First-principles data

With r2SCAN, we obtain for tetragonal Ca₂FeO₃Br (space group No. 129) a density of 3.97 g/cm³, an energy above competing phases of -4 meV/atom and a cohesive energy of 5.19 eV/atom.